DFT results

[DD-PBE0] N on O's site in amorphous In-Ga-Zn oxide (In:Ga:Zn = 2:2:1), at an O site originally bonded to Ga at 1.83 Å, Zn at 1.99 Å, In at 2.18 Å (remark: a learned potential made the glass; not checked against measurements, and a related check on crystals missed; one site in one model): transition level below conduction band (+1/-1) = 1.19 eV, transition level above valence band (+1/-1) = 2.19 eV
[HSE06 hybrid DFT] O at an interstitial site in amorphous In-Ga oxide (In:Ga = 2:1 at. ratio), at a site where it rests at charge 0 as a peroxide ion, with O bonded to Ga at 1.90 Å, In at 2.28 Å, and O bonded to Ga at 1.89 Å, In at 2.48 Å (remark: a learned potential made the glass; not checked against measurements, and a related check on crystals missed; the RPA puts such levels lower in energy; one site in one model): transition level below conduction band (0/-2) = 0.66 eV
[HISS] substitutional nitrogen impurity (N_O) in amorphous In-Ga-Zn-O of composition In:Ga:Zn = 10:1:1, at an O site originally bonded to In at 2.07 Å, In at 2.10 Å, In at 2.16 Å (remark: a learned potential made the glass; not checked against measurements, and a related check on crystals missed; one site in one model): transition level below conduction band (+1/-1) = 0.54 eV, transition level above valence band (+1/-1) = 2.46 eV
[HISS] substitutional fluorine impurity (F_O) in amorphous In-Ga-Zn-O of composition In:Ga:Zn = 4:1:1, at an O site originally bonded to In at 2.11 Å, In at 2.11 Å, In at 2.11 Å (remark: a learned potential made the glass; not checked against measurements; one site in one model; may include the glass's own relaxation; in a larger cell the conduction band may take its electrons): transition level below conduction band (+1/-1) = -0.74 eV
[r2SCAN meta-GGA] a-Ga2O3 with interstitial O, at a site where it rests at charge 0 as a peroxide ion, with O bonded to Ga at 1.92 Å, Ga at 2.08 Å, and O bonded to Ga at 1.89 Å, Ga at 2.10 Å (remark: a learned potential made the glass; not checked against measurements, and a related check on crystals missed; a single hole may be bound too weakly; one site in one model): transition level below conduction band (0/-1) = 1.38 eV, transition level above valence band (0/-1) = 1.11 eV
[HSE06 (relaxed in HSE06)] interstitial H in amorphous In-Ga-Zn oxide (In:Ga:Zn = 2:1:1), 171-atom sample no. 8 (remark: a learned potential made the glass; not checked against measurements; the RPA puts such levels lower in energy): transition level below conduction band (+1/-1, between each charge's most stable site, counting only the hydride at -1) = -1.08 eV, transition level below conduction band (+1/-1, between each charge's most stable site) = -0.62 eV
[r2SCAN meta-GGA] substitutional chlorine impurity (Cl_O) in amorphous In-Ga-Zn-O of composition In:Ga:Zn = 3:1:1, at an O site originally bonded to Ga at 1.85 Å, Ga at 1.95 Å, In at 2.16 Å (remark: a learned potential made the glass; not checked against measurements; one site in one model; in a larger cell the conduction band may take its electrons): transition level below conduction band (+1/-1) = -1.71 eV
[HSE06 hybrid DFT] interstitial O2 molecule in amorphous In-Ga-Zn oxide (In:Ga:Zn = 3:2:1), at a site beside a void where it rests at charge 0 as a triplet O2 molecule, with O bonded to In at 2.63 Å, and O bonded to no metal (remark: a learned potential made the glass; not checked against measurements, and a related check on crystals missed; one site in one model): transition level below conduction band (0/-2) = 0.57 eV, transition level below conduction band (0/-1) = 1.01 eV, transition level below conduction band (-1/-2) = 0.14 eV
[HSE06 hybrid DFT] substitutional fluorine impurity (F_O) in amorphous In-Ga-Zn-O of composition In:Ga:Zn = 1:3:2, at an O site originally bonded to Ga at 1.89 Å, Zn at 1.99 Å, Zn at 1.99 Å, Zn at 2.00 Å (remark: a learned potential made the glass; not checked against measurements; one site in one model; the ion has left its site, so it's more like an interstitial near a neutral vacancy; includes a lasting rearrangement of the glass): transition level below conduction band (+1/-1) = -0.63 eV
[HSE06 (relaxed in HSE06)] F on O's site in amorphous Ga-Zn oxide (Ga:Zn = 5:1), at an O site originally bonded to Ga at 1.80 Å, Ga at 1.83 Å, Zn at 2.03 Å (remark: a learned potential made the glass; not checked against measurements; one site in one model; the ion has left its site, so it's more like an interstitial near a neutral vacancy): transition level below conduction band (+1/-1) = -0.02 eV
[HSE06 hybrid DFT] low-density amorphous InGaZnO4 (5.53 g/cm³) with an O vacancy, 168-atom sample no. 2 (remark: a learned potential made the glass; not checked against measurements; the RPA puts such levels lower in energy): transition level below conduction band (+2/0, between each charge's most stable site) = -0.10 eV
[DD-PBE0] interstitial O2 in amorphous In-Zn-O (In:Zn = 1:2), at a site beside a void where it rests at charge 0 as a triplet O2 molecule, with O bonded to no metal, and O bonded to Zn at 2.34 Å, Zn at 2.44 Å (remark: a learned potential made the glass; not checked against measurements, and a related check on crystals missed; one site in one model; includes a lasting rearrangement of the glass): transition level below conduction band (0/-2) = 0.76 eV, transition level below conduction band (0/-1) = 0.98 eV
[HSE06 (relaxed in HSE06)] O at an interstitial site in amorphous In-Zn oxide (In:Zn = 5:1 at. ratio), at a site where it rests at charge 0 as a peroxide ion, with O bonded to In at 2.19 Å, In at 2.26 Å, In at 2.37 Å, and O bonded to In at 2.18 Å, Zn at 2.20 Å, In at 2.23 Å (remark: a learned potential made the glass; not checked against measurements, and a related check on crystals missed; one site in one model; a lower form of another sort isn't counted): transition level below conduction band (0/-1) = 0.13 eV, transition level below conduction band (-1/-2) = 0.96 eV, transition level above valence band (0/-1) = 1.81 eV, transition level above valence band (-1/-2) = 0.99 eV
[dielectric-dependent range-separated hybrid r2SCAN] Ge on B's site beside an adatom of H in free-standing monolayer h-BN (remark: the conduction band edge is a weakly bound state; such values missed their lab check): transition level below conduction band (+1/0) = 7.01 eV, transition level below conduction band (0/-1) = 0.70 eV
[HSE06 (relaxed in HSE06)] interstitial O in amorphous In-Ga oxide (In:Ga = 3:1), at a site where it rests at charge 0 as a peroxide ion, with O bonded to In at 2.09 Å, In at 2.23 Å, and O bonded to In at 2.20 Å, In at 2.22 Å (remark: a learned potential made the glass; not checked against measurements, and a related check on crystals missed; one site in one model): transition level below conduction band (0/-1) = 0.11 eV, transition level below conduction band (-1/-2) = 0.96 eV, transition level above valence band (0/-2) = 1.71 eV, transition level above valence band (0/-1) = 2.13 eV, transition level above valence band (-1/-2) = 1.28 eV
[HISS] substitutional nitrogen impurity (N_O) in amorphous In-Ga-Zn-O of composition In:Ga:Zn = 1:1:4, at an O site originally bonded to Ga at 1.84 Å, Zn at 1.99 Å, In at 2.18 Å, Zn at 2.25 Å (remark: a learned potential made the glass; not checked against measurements, and a related check on crystals missed; a single hole may be bound too weakly; one site in one model): transition level below conduction band (+1/0) = 1.96 eV, transition level below conduction band (0/-1) = 1.30 eV, transition level above valence band (+1/0) = 1.25 eV, transition level above valence band (0/-1) = 1.91 eV